α-cristobalite SiO₂(101) slab with single (Q3) silanols at a coverage of 4.9 nm⁻², N atom (in a molecule with no bond to the surface; bonded to 2 C and Hf; one of 4 alike) of intact adsorbed Hf(NEtMe)4, adsorption density 0.61 nm⁻²
functional: PBEsol ΔSCF on r²SCAN+rVV10 geometries
remark: not checked against measurements; at best metastable, as a reacted form is lower
N 1s BE shift with respect to N attached to 2 C and one Hf in gas-phase tetrakis(ethylmethylamino)hafnium: 0.18 eV

wurtzite AlN (P63mc), Li on Al's site next to a vacancy of N, charge -1, atom: N with 3 Al at 1.82 to 1.83 Å and 1 Li at 1.97 Å, 2.0 Å from the defect
functional: PBEsol ΔSCF on r²SCAN geometries
remark: such values missed their lab check
binding-energy shift of the N 1s photoemission peak from its position in the defect-free material: -1.55 eV